DFT results

According to PET-OMat-S+D3(BJ) (machine-learned potential), trigonal Zr$_2$Sn$_3$S$_4$Se$_6$ (#156) has an elastic constant C44 of 10.27 GPa and a Poisson's ratio (Hill average) of 0.256.
At the PBE0 level, tetragonal Al$_2$SiTe (#122) shows a calculated smallest direct gap of 2.233 eV, a shear modulus (Hill average) of 33.21 GPa, a Young's modulus (Hill average) of 83.92 GPa, an elastic constant C11 of 89.40 GPa, an elastic constant C12 of 43.73 GPa and an elastic constant C13 of 43.09 GPa.
According to PET-OMat-S (machine-learned potential), tetragonal InScAl$_2$Sb$_4$ (indium scandium aluminum antimonide) (#82) has a shear modulus (Hill average) of 14.39 GPa, a Young's modulus (Hill average) of 38.83 GPa, an elastic constant C11 of 56.59 GPa, an elastic constant C12 of 37.86 GPa, an elastic constant C13 of 35.55 GPa and an elastic constant C33 of 56.10 GPa.
According to SevenNet-0 (machine-learned potential), orthorhombic intermetallic Zr$_6$Cr$_3$CuIr$_2$ (#65) has a shear modulus (Hill average) of 44.12 GPa, a Young's modulus (Hill average) of 122.5 GPa, a Poisson's ratio (Hill average) of 0.388, a longitudinal speed of sound in a polycrystal of 5.144 km/s, a transverse speed of sound in a polycrystal of 2.199 km/s and an elastic Debye temperature of 285.2 K.